With r2SCAN meta-GGA, we obtain for ytterbium incorporated on the scandium sublattice (YbSc) in scandium iridium oxide (Sc2IrO6) (P4_2/mnm, #136) (1 in every 8 substituted) (remark: doubtful) a D(E) averaged from about 0.4 eV below to about 0.4 eV above E_F of 0.739 states/eV per atom.
With DFT (PBEsol), we obtain for Mg5Sc4 (I4/mmm) a D(E) averaged from about 0.4 eV below to about 0.4 eV above E_F of 1.011 states/eV per atom, a Voigt–Reuss–Hill shear modulus of 16.84 GPa, a Young's modulus (Voigt–Reuss–Hill average) of 45.15 GPa, an elastic constant C11 of 87.41 GPa, an elastic constant C12 of 14.72 GPa and an elastic constant C13 of 37.81 GPa.
Calculations on Ca substituting for Sr (next to 5 Ga and 2 Ge) in Sr4Ga3Ge (Pmm2) (1 in 16) with DFT (PBEsol) yield a D(E) averaged from about 0.4 eV below to about 0.4 eV above E_F of 0.679 states/eV per atom.
With r2SCAN meta-GGA, we obtain for Ta2NiAl3 (R-3m) a D(E) averaged from about 0.4 eV below to about 0.4 eV above E_F of 0.517 states/eV per atom.
With r²SCAN+rVV10, we obtain for a neutral Sc-on-Ba antisite in BaScP (P4/nmm) (24-atom cell) a D(E) averaged from about 0.4 eV below to about 0.4 eV above E_F of 0.873 states/eV per atom.
With DFT (PBEsol), we obtain for intermetallic Ta5Mn (Cmmm, #65) a D(E) averaged from about 0.4 eV below to about 0.4 eV above E_F of 0.992 states/eV per atom.
Calculations on a neutral platinum-site vacancy (VPt) (site 1 of 3) in Pt3TiSSe7 (Cm, #8) (24-atom host supercell) with rVV10 (remark: doubtful: it relaxed to a cell whose proportions differ from the given one's by over 8%) yield a D(E) averaged from about 0.4 eV below to about 0.4 eV above E_F of 0.333 states/eV per atom.
Calculations on AlTaCu10Ag2Rh2 (Fmm2, #42) with HSE06 hybrid DFT yield a D(E) averaged from about 0.4 eV below to about 0.4 eV above E_F of 0.409 states/eV per atom.
Calculations on Zn substituting for Pt in Pt4Ag5 (I4/mmm) (1 in 12) with DFT (PBEsol) yield a D(E) averaged from about 0.4 eV below to about 0.4 eV above E_F of 0.542 states/eV per atom.
Calculations on intermetallic PtIn6 (P4/mmm, #123) with DFT-LDA yield a D(E) averaged from about 0.4 eV below to about 0.4 eV above E_F of 0.452 states/eV per atom.
With HISS, we obtain for a neutral interstitial carbon atom (C_i) in zirconium monogermanide (Cmcm, #63) (24-atom host supercell) a D(E) averaged from about 0.4 eV below to about 0.4 eV above E_F of 0.301 states/eV per atom.
With DFT (PBEsol), we obtain for a neutral calcium self-interstitial (Ca_i) in intermetallic Ca2Au4InAl3 (P-4m2, #115) (30-atom host supercell) a D(E) averaged from about 0.4 eV below to about 0.4 eV above E_F of 0.419 states/eV per atom.
With HSE06 hybrid DFT, we obtain for a neutral Au vacancy (site 2 of 2) in PdAu6Sn (P-6m2) (24-atom cell) a D(E) averaged from about 0.4 eV below to about 0.4 eV above E_F of 0.264 states/eV per atom.
With HSEsol, we obtain for a neutral tungsten-site vacancy (VW) (site 1 of 2) in titanium niobium tungsten nitride (TiNbW4N6) (Pmm2, #25) (48-atom host supercell) a D(E) averaged from about 0.4 eV below to about 0.4 eV above E_F of 0.240 states/eV per atom.
With MS0, we obtain for V6Ge2P (P31m) a D(E) averaged from about 0.4 eV below to about 0.4 eV above E_F of 0.839 states/eV per atom.
Calculations on carbon incorporated on the phosphorus sublattice (CP) in Ti2PBi (P6_3/mmc, #194) (1 in every 8 substituted) with rev-vdW-DF2 yield a D(E) averaged from about 0.4 eV below to about 0.4 eV above E_F of 0.616 states/eV per atom.
Calculations on Fe substituting for Ni in L12 PtNi3 (Pm-3m) (1 in 24) with HISS (remark: doubtful: the cells may be in different spin or electronic states, so their differences needn't come from the stated change) yield a D(E) averaged from about 0.4 eV below to about 0.4 eV above E_F of 0.295 states/eV per atom, a near-E_F spin polarization of -39.93 %, a total spin moment m_s of the cell of 26.96 μ_B and a maximum local spin moment of 3.677 μ_B.
Calculations on Pt5PbSi (P4/mmm) with TM yield a D(E) averaged from about 0.4 eV below to about 0.4 eV above E_F of 0.227 states/eV per atom.
With DFT (PBEsol), we obtain for neutral platinum on the nickel site (PtNi) (next to 4 Fe, 2 Ni, 2 Pd and 4 Pt) in intermetallic Fe3Pt4PdNi4 (Pm, #6) (24-atom host supercell) a D(E) averaged from about 0.4 eV below to about 0.4 eV above E_F of 0.986 states/eV per atom, a near-E_F spin polarization of -51.17 %, a total spin moment m_s of the cell of 27.39 μ_B and a maximum local spin moment of 3.106 μ_B.
Calculations on HfZr2S2Te4 (Cm) with HSE12s yield a D(E) averaged from about 0.4 eV below to about 0.4 eV above E_F of 0.146 states/eV per atom.
With HSE06 hybrid DFT, we obtain for barium tin germanide (Ba2SnGe) (P2_1/m, #11) a D(E) averaged from about 0.4 eV below to about 0.4 eV above E_F of 0.365 states/eV per atom.
Calculations on yttrium hafnium germanide (YHfGe) (P4/nmm, #129) with AM05 yield a D(E) averaged from about 0.4 eV below to about 0.4 eV above E_F of 0.806 states/eV per atom.
With PBEsol+SOC, we obtain for barium disilicide (P6/mmm, #191) a D(E) averaged from about 0.4 eV below to about 0.4 eV above E_F of 0.541 states/eV per atom.
Calculations on lithium incorporated on the copper sublattice (LiCu) in intermetallic GdAgCu4 (F-43m, #216) (1 in every 16 substituted) with DFT (PBEsol) yield a D(E) averaged from about 0.4 eV below to about 0.4 eV above E_F of 0.492 states/eV per atom, a near-E_F spin polarization of -11.80 %, a total spin moment m_s of the cell of 28.75 μ_B and a maximum local spin moment of 7.010 μ_B.
With SG4, we obtain for intermetallic ScTi7Ni4 (Cm, #8) (near configuration) a D(E) averaged from about 0.4 eV below to about 0.4 eV above E_F of 1.367 states/eV per atom.
With DFT (PBEsol), we obtain for Ti3RhCo4Ir4 (P2/m) (remark: doubtful: two programs disagree under PBEsol) a D(E) averaged from about 0.4 eV below to about 0.4 eV above E_F of 1.031 states/eV per atom, a near-E_F spin polarization of -1.93 % and a maximum local spin moment of 0.168 μ_B.
With HSE12, we obtain for Li substituting for Ag in LaRhAgGa2 (Cmme) (1 in 6) a D(E) averaged from about 0.4 eV below to about 0.4 eV above E_F of 0.397 states/eV per atom.
With HLE17, we obtain for lead incorporated on the magnesium sublattice (PbMg) in intermetallic Mg2Pd5Al (Pbam, #55) (1 in every 8 substituted) a D(E) averaged from about 0.4 eV below to about 0.4 eV above E_F of 0.260 states/eV per atom.
Calculations on vanadium tantalum carbide (VTaC2) (P4mm, #99) with r²SCAN+rVV10+SOC yield a D(E) averaged from about 0.4 eV below to about 0.4 eV above E_F of 0.446 states/eV per atom.
Calculations on a neutral Si-on-Ru antisite in Sc3Ru3Ge2Si (P-62m) (27-atom cell) with r2SCAN meta-GGA yield a D(E) averaged from about 0.4 eV below to about 0.4 eV above E_F of 0.355 states/eV per atom.
Calculations on thallium incorporated on the indium sublattice (TlIn) (site 2 of 3) in intermetallic Ba2Pd3AgIn4 (C222, #21) (1 in every 12 substituted) with r2SCAN meta-GGA yield a D(E) averaged from about 0.4 eV below to about 0.4 eV above E_F of 0.546 states/eV per atom.
With PBEsol+SOC, we obtain for tin incorporated on the rhodium sublattice (SnRh) in intermetallic PuRh3 (Pm-3m, #221) (1 in every 24 substituted) a D(E) averaged from about 0.4 eV below to about 0.4 eV above E_F of 1.871 states/eV per atom, a total spin moment m_s of the cell of 23.93 μ_B, a maximum local spin moment of 3.723 μ_B and a highest atom-resolved orbital moment m_L in absolute value of 2.830 μ_B.